We ran SevenNet-0+D3(BJ) (machine-learned potential) on HgCdS$_{2}$ [I-42d] (+1.5% (100) biaxial strain, out-of-plane dimension fixed) and found that its lowest zone-center optical phonon frequency (negative if imaginary) is 24.82 1/cm.

When AlCd$_{2}$ [Cmmm] is calculated with r²SCAN, the lowest zone-center optical phonon frequency (negative if imaginary) is 48.24 1/cm.

We ran HSE on Pt$_{2}$Nb [Immm] (+1.6% (001) biaxial strain, out-of-plane dimension fixed) and found that its lowest zone-center optical phonon frequency (negative if imaginary) is 98.52 1/cm.

When Nb$_{2}$ZrCN$_{2}$ [I4/mmm] is calculated with GGA-PBEsol, the lowest zone-center optical phonon frequency (negative if imaginary) is 135.8 1/cm.

When ZnS (zinc sulphide) [R3m] (biaxially strained by +1.5% in the (0001) plane) is calculated with GGA-PBEsol, the lowest zone-center optical phonon frequency (negative if imaginary) is 56.46 1/cm.

When Rb2AuBr [Fm-3m] (on the lattice of Cs2AuBr) is calculated with r²SCAN, the lowest zone-center optical phonon frequency (negative if imaginary) is 42.29 1/cm.

We ran r²SCAN+D3(BJ) on stibnite (antimony sulfide) (under uniaxial strain of +1% in the [001] direction) and found that its lowest zone-center optical phonon frequency (negative if imaginary) is 23.94 1/cm.

We ran PET-OMAD-S+D3(BJ) (machine-learned potential) on Al$_{4}$GaN$_{5}$ [R3m] and found that its lowest zone-center optical phonon frequency (negative if imaginary) is 107.2 1/cm, its average lattice thermal conductivity at 300 K is 138.2 W/(m·K), its κ$_{L}$ perpendicular to c at 300 K is 173.9 W/(m·K), its lattice thermal conductivity in the c direction at 300 K is 66.87 W/(m·K) and its average lattice thermal conductivity of the isotopically pure crystal at 300 K is 143.1 W/(m·K).

When InMg$_{3}$Ba$_{2}$ [R-3m] (fixed Ba$_{2}$Mg$_{3}$Al cell) is calculated with SevenNet-0 (machine-learned potential), the lowest zone-center optical phonon frequency (negative if imaginary) is 48.84 1/cm.

When Pb$_{2}$Zn$_{4}$Se$_{4}$TeS [Cm] (fixed Zn$_{4}$Hg$_{2}$Se$_{4}$TeS cell) is calculated with GGA-PBEsol, the lowest zone-center optical phonon frequency (negative if imaginary) is 24.86 1/cm.

We ran PET-OMat-S (machine-learned potential) on InAuNi$_{2}$ [P4/mmm] and found that its lowest zone-center optical phonon frequency (negative if imaginary) is 91.75 1/cm.

When Ti2Nb3N5 [P-6m2] is calculated with GGA-PBEsol, the lowest zone-center optical phonon frequency (negative if imaginary) is 109.6 1/cm.

We ran SevenNet-0 (machine-learned potential) on In3PAsSb [Cm] and found that its lowest zone-center optical phonon frequency (negative if imaginary) is 33.47 1/cm.

We ran r²SCAN on VAg$_{2}$KO$_{4}$ [I-42m] (external pressure of 2.5 GPa) and found that its lowest zone-center optical phonon frequency (negative if imaginary) is 19.74 1/cm, its mean clamped-ion dielectric constant is 4.686 and its n$_{∞}$ (orientational average) is 2.165.

We ran SevenNet-l3i5 (machine-learned potential) on NbRuRhAl [I-4m2] and found that its lowest zone-center optical phonon frequency (negative if imaginary) is 88.83 1/cm.

When Au$_{2}$PtBa$_{3}$Sb$_{3}$ [R32] is calculated with HSE03, the lowest zone-center optical phonon frequency (negative if imaginary) is 48.61 1/cm.

We ran r²SCAN on CsKSbF6 [P3m1] (on the lattice of CsKBiF6) and found that its lowest zone-center optical phonon frequency (negative if imaginary) is 38.36 1/cm.

We ran r²SCAN on Ir$_{4}$EuSrGe$_{4}$ [Cmmm] and found that its lowest zone-center optical phonon frequency (negative if imaginary) is 78.49 1/cm.

We ran EAM (force field) on PbPd$_{5}$ [R32] and found that its lowest zone-center optical phonon frequency (negative if imaginary) is 37.11 1/cm.

We ran GGA-PBEsol on ZnRhPtTa [I-4m2] and found that its lowest zone-center optical phonon frequency (negative if imaginary) is 132.0 1/cm, its phonon contribution to the basal-plane electrical resistivity at 300 K is 42.81 μΩ-cm, its phonon-induced electrical resistivity in the c direction at 300 K is 14.65 μΩ-cm, its electron-phonon coupling parameter is 0.200 and its conduction-electron mean free path at 300 K is 14.00 nm.

When Ti2PtAuIn2 [P-6m2] is calculated with HSE, the lowest zone-center optical phonon frequency (negative if imaginary) is 55.41 1/cm.

We ran GGA-PBEsol on Nb$_{3}$B$_{4}$ [Immm] ([010]–[001] shear strain: +3%) and found that its lowest zone-center optical phonon frequency (negative if imaginary) is 199.7 1/cm.

We ran PET-MAD-S 1.6+D3(BJ) (machine-learned potential) on PtS$_{2}$Cl$_{2}$ [C2/m] and found that its lowest zone-center optical phonon frequency (negative if imaginary) is 96.56 1/cm.

When In3Ga3Al2N8 [R3m] is calculated with GGA-PBEsol, the lowest zone-center optical phonon frequency (negative if imaginary) is 43.74 1/cm, the average lattice thermal conductivity at 300 K is 50.98 W/(m·K), the κ$_{L}$ perpendicular to c at 300 K is 63.97 W/(m·K), the lattice thermal conductivity in the c direction at 300 K is 25.00 W/(m·K) and the average lattice thermal conductivity of the isotopically pure crystal at 300 K is 53.03 W/(m·K).